Q: What does transition-state theory on HSE06-D3(BJ)//r2SCAN+rVV10 give for tricarbonyl(trimethylenemethane)ruthenium adsorbed on a full inhibitor layer of (dimethylamino)trimethylsilane (bound by SiMe3(NMe2) + H* → SiC3H9* + C2H7N; 3.9 per nm²), less one molecule per cell, on OH-terminated amorphous Ta₂O₅ (4.7 OH nm⁻²) (1.27 nm² cell) (remark: not checked against measurements; one patch of a glass that a learned potential made; the slab has a lower form; with estimated vibrations)?
A: The log10 of the rate constant of molecular desorption in s⁻¹ (150 °C) is 12.4.

Q: What does B2GP-PLYP-D3(BJ)//ωB97X-D3(BJ) give for electron-impact ion-pair formation from gas-phase MoF₂Cl giving MoFCl⁺ and F⁻ (remark: not checked against measurements)?
A: The thermochemical threshold energy at 0 K is 10.65 eV.

Q: What does LAK ΔSCF on r2SCAN geometries give for an O atom (neighbours Zn at 1.92 Å (which has 4 O), In at 2.04 Å (5 O), In at 2.09 Å (5 O); 3.88 Å from the defect) at an O vacancy holding one H (charge +1; as H on metal; the missing O was bonded to 3 In and 1 Zn; nearest metals Zn at 2.2 Å, In at 2.2 Å, In at 2.3 Å, In at 2.3 Å and Zn at 3.4 Å) in amorphous In-Zn oxide (In:Zn = 2:1) (remark: not checked against measurements; a learned potential made the glass; without the cell's charged background, about 0.2 eV higher per unit of positive charge)?
A: The core-level O 1s binding-energy shift (relative to its element's mean in the defect-free film) is -0.27 eV.

Task: estimate the HSE06-D3(BJ)//r2SCAN+rVV10 result for the reaction Zr* + 4 F* + 3 CH4(g) → Zr vacancy + ZrF(CH3)3(g) + 3 HF(g) at a top Zr atom (originally bonded to 6 F) on ZrF₄(100) in the β phase (1.54 nm² cell) (remark: r2SCAN+rVV10 missed its lab check on which materials etch).
Answer: overall reaction energy per atom removed 10.16 eV

Task: estimate the r2SCAN + Boltzmann transport with a constant mean free path result for Cs₃Cu₈Se₆ (C2/m) (r2SCAN structure, axes b < c < a) (remark: not checked against measurements).
Answer: transverse orbital magnetoresistance Δρ/ρ (averaged over three axes, with field times mean free path at 100 T nm) 2.8 %, transverse orbital magnetoresistance Δρ/ρ (averaged over three axes, with field times mean free path at 1000 T nm) 65 %, longitudinal orbital magnetoresistance Δρ/ρ (averaged over three axes, with field times mean free path at 100 T nm) 2.6 % and longitudinal orbital magnetoresistance Δρ/ρ (averaged over three axes, with field times mean free path at 1000 T nm) 49 %

Q: What does PBEsol ΔSCF on r2SCAN+rVV10 geometries give for a surface Zr atom (bonded to 6 O, and to O of the adsorbate; 1.3 Å below the adsorbate-free surface's top heavy atom; one of 2 alike) beside reacted acetic acid (split into C2H3O2 (on Zr) and H (on O)) on clean monoclinic ZrO₂(1̄11) surface (coverage 0.75 per nm²) (remark: its lab check passed, but had no case like this; other products may be lower; less sure for a transition metal in a compound)?
A: The core-level Zr 3d5/2 binding-energy shift (relative to the substrate's own line) is 0.08 eV.

Task: estimate the r2SCAN meta-GGA result for a free-standing 0.92 nm thick (111) film of cobalt disilicide (Fm3̄m) (9 atomic layers, both faces Si-terminated and cut 0.77 Å above the next Co layer, 300 K, current along [10-1]) (remark: not checked against measurements).
Answer: ballistic conductance per width 11.8 G₀/nm, ballistic conductance per cross-sectional area 0.991 ×10¹⁵ S/m², ratio to the bulk's ballistic conductance per area 1.24 and ratio to the bulk's conductivity (at the same constant relaxation time) 0.778

Task: estimate the LAK + Boltzmann transport with a constant mean free path result for Ir₃Ge₇ (Im3̄m) (r2SCAN structure) (remark: the same calculation in r2SCAN missed its lab check; its Fermi surface is small, so slight doping could change this greatly).
Answer: apparent carrier density from the size of the mean Hall coefficient at 295 K 0.0209 ×10²² cm⁻³ and Hall mobility at 295 K per nm of mean free path 10.9 cm²/(V s)

Task: estimate the r2SCAN+rVV10 result for SiMe3(NMe2) adsorbed on TiN(111), with a full layer of NH in the places of the next N (coverage 1.08 per nm², intact) (remark: an idealized termination).
Answer: deformation energy of the surface 0.02 eV, deformation energy of the adsorbate 0.01 eV, interaction energy of the deformed adsorbate and surface -0.68 eV and nonlocal dispersion term of the adsorption energy -0.47 eV

Task: estimate the r2SCAN meta-GGA result for an O atom (bonded to 1 In, 1 Ga and 2 Zn; 2.31 Å from the defect) at an O vacancy (charge +2; the missing O was bonded to 2 In, 1 Ga and 1 Zn; nearest metals In at 2.0 Å, Zn at 2.2 Å, Ga at 2.3 Å, In at 2.7 Å and Zn at 3.3 Å) in amorphous 1:3:6 indium-gallium-zinc oxide (remark: not checked against measurements; a learned potential made the glass; includes a lasting rearrangement of the glass; without the cell's charged background, about 0.2 eV higher per unit of positive charge; with the core hole its sign may differ).
Answer: initial-state O 1s binding-energy shift (relative to its element's mean in the defect-free film) 0.05 eV and initial-state O 1s binding-energy shift (relative to the same atom without the defect) 0.61 eV

Task: estimate the PBE0-D3(BJ)//ωB97X-D3(BJ) result for the gas-phase insertion SiCl(CH3)3 + SiH2 → CH3Si(CH3)2SiH2Cl (remark: the same calculation in ωB97M-V missed its lab check on activation energies).
Answer: activation enthalpy at 298 K (from separated reactants, singlet path) -29.7 kJ/mol

Q: What does r2SCAN meta-GGA give for Zn-site Li adjacent to a H interstitial in zinc monoxide (charge 0, C3v symmetry, local vibrational mode: the 5th highest of 5, 2-fold degenerate, in a phonon gap) (remark: its lab check passed, but had no case like this)?
A: The harmonic wavenumber is 325 cm-1, the harmonic wavenumber (D in place of the defect's H) is 313 cm-1 and the harmonic wavenumber (⁶Li in place of ⁷Li at the defect's Li) is 327 cm-1.

Q: What does DD-r2SCAN give for La-site Ti in hexagonal lanthanum sesquioxide (P3̄m1) (in its lowest form at each charge) (remark: the supercell may bias an open shell's anisotropy; not checked against measurements)?
A: The slope of the formation energy with tensile biaxial strain in the (001) plane (charge +2, Fermi level at the valence band top) is 163 meV/%, the slope of the formation energy with tensile strain under uniaxial stress along [100] (charge +2, Fermi level at the valence band top, minimum over orientations) is 4 meV/% and the slope of the formation energy with tensile strain under uniaxial stress along [100] (charge +2, Fermi level at the valence band top, maximum over orientations) is 45 meV/%.

Task: estimate the HSE06 hybrid DFT result for ordinary oxygen site in the vicinity of the interface of amorphous HfO₂ on amorphous In₃GaZn₂O₈ (1.1 Å into the amorphous HfO2 from interface 1, total charge +1, reaction: O-H → H on another O, sought towards the channel's middle) (remark: one path at one site in one model; not checked against measurements).
Answer: forward barrier 1.12 eV, reverse barrier 0.47 eV and reaction energy (final less initial state) 0.64 eV

Q: What does harmonic transition-state theory on rev-vdW-DF2 give for the reaction CH3CH2C* → CH3CHC* + H* on Si-terminated C54-TiSi2(111) (remark: this method missed its lab check on barriers)?
A: The log10 of the forward rate constant in s⁻¹ (200 °C) is 7.1, the log10 of the forward rate constant in s⁻¹ (300 °C) is 8.1, the log10 of the forward rate constant in s⁻¹ (400 °C) is 8.7 and the log10 of the backward rate constant in s⁻¹ (300 °C, per site at unit coverages) is 8.7.

Q: What does DFT (PBEsol) give for the band of the scissor of SiH2 bonded to C and Cl (one mode per cell) at the reacting site after the step SiH2Cl2(g) → SiH2Cl* + Cl* (at the two atoms of one dimer (bare Si and bare C)) on Si (001) (2×1 phase, H-capped elsewhere) (2.4 nm² cell) (remark: not checked against measurements; the product may have lower forms)?
A: The infrared intensity (per cell, field normal to the surface) is 2.5 km/mol.